Calculated properties

Within r2SCAN+rVV10, (O_Se–V_Se) pair, both in one Se plane, in free-standing trigonal-prismatic (2H) monolayer WSe2 (remark: not checked against measurements) is found to have a neutral defect formation energy referenced to O2 gas and solid Se of 1.12 eV.

(C_S–V_S) pair, both in one S plane, in free-standing trigonal-prismatic (2H) monolayer MoS2 was studied in rev-vdW-DF2 (remark: a lower bound, as the guest's own compounds aren't counted; not checked against measurements), where its ΔH_f of the neutral defect, Mo-rich, C referenced to graphite equals 3.93 eV and its ΔH_f of the neutral defect, S-rich, C referenced to graphite equals 6.61 eV.

Within rev-vdW-DF2, Sn on W's site beside a vacancy of S in free-standing monolayer 2H-WS2 (remark: not checked against measurements) is found to have a formation energy when neutral (from α-Sn, bcc W and α-S) of 7.00 eV.